Computed values

Compound & System & Theory & Remark & Rigid dissociation energy for loss of neutral Hf (no atoms relaxed) [eV] \\
\hline
(001) face of monoclinic HfO2, reconstructed while bare and then modified by replacing O with 2 Cl at 2.8 per nm² & recoil ejection of Hf from the surface, out-of-plane outward kick to Hf, surface bonds 4 Hf-O and 2 Hf-Cl, 3.39 Å below the highest atom, 1.06 nm² cell, T 0 K & PBEsol on r2SCAN geometries & not checked against measurements & 23.73 \\